First-principles data

Formula; Symmetry; Method; Remark; Result
ZnNb2Ti; P4/mmm; DFT-r2SCAN; elastically unstable; mass per unit volume 7.47 g/cm^3
HgCu2Ra2Tl2O8; I4mm; r2SCAN+U; -; "mass per unit volume 9.65 g/cm^3; ΔEf with SOC -1.310 eV/atom"